gaseous SiFI2 (name: fluorodiiodosilyl radical) was studied in binary-encounter-Bethe (BEB) theory on Hartree-Fock orbitals with an ωB97M-V threshold (remark: not checked against measurements), where its total electron-impact ionization cross section Q_ion(70 eV) equals 13.4 Å², its total electron-impact ionization cross section Q_ion(100 eV) equals 12.5 Å², its total electron-impact ionization cross section Q_ion(200 eV) equals 9.35 Å², its total electron-impact ionization cross section Q_ion(500 eV) equals 5.28 Å² and its total electron-impact ionization cross section Q_ion(1000 eV) equals 3.15 Å².

gaseous Se(SiMe3)2 (name: bis(trimethylsilyl)selenium) was studied in binary-encounter-Bethe (BEB) theory on Hartree-Fock orbitals with an ωB97M-V threshold (remark: not checked against measurements), where its total electron-impact ionization cross section Q_ion(70 eV) equals 28.0 Å², its total electron-impact ionization cross section Q_ion(100 eV) equals 26.7 Å², its total electron-impact ionization cross section Q_ion(200 eV) equals 20.5 Å², its total electron-impact ionization cross section Q_ion(500 eV) equals 11.7 Å² and its total electron-impact ionization cross section Q_ion(1000 eV) equals 6.99 Å².

Within binary-encounter-Bethe (BEB) theory on Hartree-Fock orbitals with an ωB97M-V threshold, gaseous HfCl3(acac) (name: (acetylacetonato)trichlorohafnium) (remark: not checked against measurements; Hartree-Fock's electronic state may differ from DFT's) is found to have a total electron-impact ionization cross section Q_ion(70 eV) of 25.2 Å², a total electron-impact ionization cross section Q_ion(100 eV) of 24.9 Å², a total electron-impact ionization cross section Q_ion(200 eV) of 20.0 Å², a total electron-impact ionization cross section Q_ion(500 eV) of 11.9 Å² and a total electron-impact ionization cross section Q_ion(1000 eV) of 7.25 Å².

gaseous MoMeF (name: fluoro(methyl)molybdenum) was studied in binary-encounter-Bethe (BEB) theory on Hartree-Fock orbitals with an ωB97M-V threshold (remark: not checked against measurements; Hartree-Fock's electronic state may differ from DFT's), where its total electron-impact ionization cross section Q_ion(70 eV) equals 8.92 Å², its total electron-impact ionization cross section Q_ion(100 eV) equals 8.84 Å², its total electron-impact ionization cross section Q_ion(200 eV) equals 7.27 Å², its total electron-impact ionization cross section Q_ion(500 eV) equals 4.42 Å² and its total electron-impact ionization cross section Q_ion(1000 eV) equals 2.72 Å².